gaseous FeBr(CO)2 (name: bromodicarbonyliron) was studied in ωB97M-V without VV10//ωB97X-D3(BJ) (remark: a ground state's spin is unsure), where its μ equals 4.41 D.
the isolated neutral N–Kr diatomic system (positive sign corresponds to δ+ on Kr, lowest electronic state obtained) was studied in scalar-relativistic r2SCAN, where its μ at 0.4 Å separation equals -0.77 D, its μ at 0.45 Å separation equals -0.58 D, its μ at 0.5 Å separation equals -1.91 D, its μ at 0.6 Å separation equals -3.10 D, its μ at 0.7 Å separation equals -1.10 D and its μ at 0.8 Å separation equals -0.40 D.
Within ωB97M-V without VV10//ωB97X-D3(BJ), gaseous Ta(NtBu)Cl3 (name: (tert-butylimido)trichlorotantalum) is found to have a μ of 2.14 D.
gaseous Rh(C5Me5)(cod) (cod: 1,5-cyclooctadiene) was studied in PBE0-D3(BJ), where its electric dipole moment equals 1.31 D, its HOMO energy, E_HOMO equals -5.00 eV, its calculated HOMO-LUMO energy gap equals 4.69 eV, its ZPVE equals 1064.4 kJ mol⁻¹, its standard entropy S° at 298 K equals 607 J/(mol K) and its strongest infrared absorption peak, harmonic wavenumber equals 3000 cm-1.
Within scalar-relativistic r2SCAN, an isolated pair of neutral Al and Ca atoms (lowest electronic state found, positive if the Ca end is positive) is found to have a μ at 0.15 Å separation of -1.51 D, a μ at 0.2 Å separation of -3.17 D, a μ at 0.25 Å separation of -3.72 D, a μ at 0.3 Å separation of -4.04 D, a μ at 0.35 Å separation of -1.36 D and a μ at 0.4 Å separation of -0.56 D.
Within PBE0-D3(BJ), gaseous Hf(OMe)3(OtBu) is found to have an electric dipole moment of 0.26 D, a HOMO energy, E_HOMO of -7.46 eV, a calculated HOMO-LUMO energy gap of 7.15 eV, a ZPVE of 653.6 kJ mol⁻¹, a standard entropy S° at 298 K of 614 J/(mol K) and a strongest infrared absorption peak, harmonic wavenumber of 1230 cm-1.
Within PBE0-D3(BJ), gaseous NbI5 is found to have an electric dipole moment of 0.01 D, a HOMO energy, E_HOMO of -7.27 eV, a calculated HOMO-LUMO energy gap of 2.99 eV, a ZPVE of 8.9 kJ mol⁻¹, a standard entropy S° at 298 K of 475 J/(mol K) and a strongest infrared absorption peak, harmonic wavenumber of 238 cm-1.
gaseous WO(NEtMe)4 was studied in PBE0-D3(BJ), where its electric dipole moment equals 2.61 D, its HOMO energy, E_HOMO equals -5.91 eV, its calculated HOMO-LUMO energy gap equals 4.53 eV, its ZPVE equals 1172.0 kJ mol⁻¹, its standard entropy S° at 298 K equals 694 J/(mol K) and its strongest infrared absorption peak, harmonic wavenumber equals 2975 cm-1.
Within ωB97M-V without VV10//ωB97X-D3(BJ), gaseous AsFCl2 (name: dichlorofluoroarsine) is found to have a μ of 1.98 D.
the isolated neutral In–Lu diatomic system (positive sign corresponds to δ+ on Lu, lowest electronic state obtained) was studied in scalar-relativistic r2SCAN, where its μ at 0.9 Å separation equals 4.19 D, its μ at 1 Å separation equals 4.18 D, its μ at 1.1 Å separation equals 1.51 D, its μ at 1.2 Å separation equals 2.10 D, its μ at 1.3 Å separation equals 2.55 D and its μ at 1.4 Å separation equals 2.77 D.
gaseous In(tfac) (tfac: trifluoroacetylacetonato) was studied in PBE0-D3(BJ), where its electric dipole moment equals 3.00 D, its HOMO energy, E_HOMO equals -7.09 eV, its calculated HOMO-LUMO energy gap equals 5.18 eV, its ZPVE equals 233.6 kJ mol⁻¹, its standard entropy S° at 298 K equals 456 J/(mol K) and its strongest infrared absorption peak, harmonic wavenumber equals 1682 cm-1.
gaseous SnCl(OEt) (name: chloro(ethoxo)tin) was studied in ωB97M-V without VV10//ωB97X-D3(BJ), where its μ equals 1.73 D.
Within scalar-relativistic r2SCAN, the isolated neutral Mg–In diatomic system (positive sign corresponds to δ+ on In, lowest electronic state obtained) is found to have a μ at 0.5 Å separation of 1.10 D, a μ at 0.6 Å separation of 2.04 D, a μ at 0.7 Å separation of 1.81 D, a μ at 0.8 Å separation of -1.53 D, a μ at 0.9 Å separation of -1.10 D and a μ at 1 Å separation of -0.74 D.
gaseous BCpCl2 (name: dichloro(cyclopentadienyl)borane) was studied in ωB97M-V without VV10//ωB97X-D3(BJ), where its μ equals 1.32 D.
the isolated neutral Ru–Sb diatomic system (positive sign corresponds to δ+ on Sb, lowest electronic state obtained) was studied in scalar-relativistic r2SCAN, where its μ at 0.8 Å separation equals 2.21 D, its μ at 0.9 Å separation equals 0.92 D, its μ at 1 Å separation equals 0.73 D, its μ at 1.1 Å separation equals 0.73 D, its μ at 1.2 Å separation equals 0.37 D and its μ at 1.3 Å separation equals 0.61 D.
gaseous Cu(C15H21N2)2 (C15H21N2 has SMILES CN=C(C=C(C)[N-]CC(C)C)c1ccccc1) (from the crystal with space group C2/c, 2 formula units per primitive cell) was studied in rev-vdW-DF2, where its dipole moment μ equals 0.05 D, its lowest normal-mode frequency (harmonic) equals 18 cm-1 and its Cu-N bond length (avg.) equals 1.960 Å.